According to DFT-LDA, the (010) surface of NiAsP (Pca21) (11.1 Å film) (remark: doubtful) has a density of states within about 0.2 eV of the Fermi energy of 0.150 states/eV per atom.
At the GGA-PBE level, the (110) surface of fluorite-type cobalt disilicide (Fm-3m) (5.6 Å thick film) shows a density of states within about 0.2 eV of the Fermi energy of 0.492 states/eV per atom.
According to GGA-PBEsol, the (11-20) surface of TiW3Al2C2 (P3m1) (4.5 Å film) has a density of states within about 0.2 eV of the Fermi energy of 0.726 states/eV per atom.
According to GGA-PBE, the (110) surface of ScTaGe4 (F222) (4.5 Å film) has a density of states within about 0.2 eV of the Fermi energy of 0.475 states/eV per atom.
According to revPBE, ordered NiGe0.5Si0.5 (P21) has a density of states within about 0.2 eV of the Fermi energy of 0.391 states/eV per atom.
According to r²SCAN, the (001) surface of VZrP (Pnma) (11.7 Å thick film) has a density of states within about 0.2 eV of the Fermi energy of 0.710 states/eV per atom.
At the r²SCAN level, the (0001) surface of dhcp aluminum (4.7 Å thick film) (remark: doubtful) shows a density of states within about 0.2 eV of the Fermi energy of 0.446 states/eV per atom.
At the GGA-PBE level, the (110) surface of NbZrCN (P4/mmm) (4.6 Å thick film) shows a density of states within about 0.2 eV of the Fermi energy of 0.431 states/eV per atom.
At the GGA-PBEsol level, the (010) surface of InSn (C2/m) (5.1 Å film) (remark: doubtful) shows a density of states within about 0.2 eV of the Fermi energy of 0.452 states/eV per atom.
At the RPBE level, the (100) surface of TaTiGeSi3 (C2) (4.3 Å thick film) shows a density of states within about 0.2 eV of the Fermi energy of 0.486 states/eV per atom.
According to GGA-PBE, the (0001) surface of Pt2Si3 (P63/mmc) (12.1 Å film) has a density of states within about 0.2 eV of the Fermi energy of 0.306 states/eV per atom.
According to GGA-PBEsol, the (110) surface of NbTiC2 (P4/mmm) (11.0 Å thick film) has a density of states within about 0.2 eV of the Fermi energy of 0.345 states/eV per atom.
At the PW91 level, a freestanding sheet of VS2 (vanadium disulfide) (P-3m1) (1-layer-thick film) shows a density of states within about 0.2 eV of the Fermi energy of 0.779 states/eV per atom.
According to r²SCAN, Co2ThSi2 (I4/mmm) has a density of states within about 0.2 eV of the Fermi energy of 0.578 states/eV per atom, a DOS spin polarization near EF of 21.72 % and a maximum local spin moment of 0.714 μB.
According to DFT-LDA, B3N2P (Cm) has a density of states within about 0.2 eV of the Fermi energy of 0.215 states/eV per atom.
According to GGA-PBEsol, the (010) surface of ordered Zr0.5Ti0.5Si2 (Pmmn) (3.6 Å thick film) has a density of states within about 0.2 eV of the Fermi energy of 0.425 states/eV per atom.
At the vdW-DF-cx level, the (001) surface of Co2PtSi6 (Immm) (17.3 Å thick film) shows a density of states within about 0.2 eV of the Fermi energy of 0.383 states/eV per atom.
According to GGA-PBE, HfSi2 (hafnium disilicide) (Fddd) has a density of states within about 0.2 eV of the Fermi energy of 0.305 states/eV per atom.
At the r²SCAN level, a (100) film of TiAl4 (about 11 Å thick ({210} on the underlying cubic axes), with Ag for the outermost Al) shows a density of states within about 0.2 eV of the Fermi energy of 0.529 states/eV per atom.
At the GGA-PBE level, the (110) surface of GaPtFeMn (F-43m) (8.5 Å thick film) shows a density of states within about 0.2 eV of the Fermi energy of 0.994 states/eV per atom, a DOS spin polarization near EF of -41.62 % and a maximum local spin moment of 3.530 μB.
At the GGA-PBE level, a (10-10) film of Ta2C (about 8 Å thick, with W for the outermost Ta) shows a density of states within about 0.2 eV of the Fermi energy of 0.636 states/eV per atom.
According to GGA-PBE, PbTaS2 (P63/mmc) (remark: doubtful) has a density of states within about 0.2 eV of the Fermi energy of 0.386 states/eV per atom.
At the GGA-PBE level, the (001) surface of NiPdSi2 (P21) (9.3 Å thick film) shows a density of states within about 0.2 eV of the Fermi energy of 0.342 states/eV per atom.
According to PBE+D3(BJ), a sheet of HfTiS2Se2 (Pm) (2 layers) (remark: doubtful) has a density of states within about 0.2 eV of the Fermi energy of 0.120 states/eV per atom.